compound	case	method	remark	In 1s binding energy shift without final-state effects, relative to the In average in the defect-free film [eV]	initial-state contribution to the In 1s binding energy shift, referenced to the same atom with no defect present [eV]
In-Ga-Zn oxide (amorphous, 1:2:1 metal atomic ratio)	In atom (with a share of the trapped electrons; neighbours O at 2.07, 2.15, 2.41 and 2.58 Å; nearest metal Ga at 2.64 Å; 1.35 Å from the defect) at an O vacancy (charge 0; the missing O was bonded to 3 In and 1 Ga; nearest metals In at 1.3 Å, Ga at 2.0 Å, In at 2.4 Å, In at 2.5 Å and Zn at 3.1 Å)	DFT-r2SCAN	not checked against measurements; a learned potential made the glass; with the core hole its sign may differ	0.61	0.36